Calculated properties

Q: What does r2SCAN ΔSCF give for a pair made of an O vacancy and an O vacancy ($\mathrm{V_{O}}$–$\mathrm{V_{O}}$) in monoclinic hafnia (P2$_1$/c) (charge 0, on the O site with 4 Hf at 2.14 to 2.25 Å, atom: Hf with 5 O at 2.04 to 2.21 Å, 2.2 Å from the defect) (remark: such values missed their lab check, which had only other elements; the frozen core may make Hf's shifts 10 to 20% too large)?
A: The ΔBE(Hf 4f) vs. defect-free bulk is -1.01 eV, the initial-state contribution to the Hf 4f core-level shift relative to the perfect crystal is -0.41 eV and the final-state contribution to the Hf 4f core-level shift relative to the perfect crystal is -0.60 eV.

Task: estimate the r2SCAN ΔSCF on HSE06 geometries result for a Hf atom (bonded to 6 O at 1.94 to 2.20 Å; 2.1 Å from the defect's centre; 1.2 Å into the monoclinic HfO2 from the interface) at an O vacancy with added 2 H (charge +4; 1.6 Å into the monoclinic HfO2 from the interface) in a stack of monoclinic HfO2(001) on amorphous SiO2 (remark: atoms' shifts narrowly missed their lab check; one small model of the interface; the passivant doesn't stay bonded at the defect; a final state kept from drawing electrons into an empty level; the frozen core made Hf's shifts 21% too large in test molecules).
Answer: Hf 4f binding energy shift with respect to the average peak position within the monoclinic HfO$_2$ without the defect 2.34 eV